DFT results

## P on Si's site with added H near the interface of nitrided SiO2 on the polar faces of 4H-SiC, 0.7 Å into the 4H-SiC from interface 1, the Si face, (0001), of 4H-SiC against nitrided SiO2
HSE results
remark: one site in one model; shallow levels aren't counted
equilibrium defect charge at E$_F$ − E$_V$ = 0, referenced to the 4H-SiC valence band: 2 e
lowest-formation-energy charge state at the 4H-SiC conduction band minimum: 0.00 e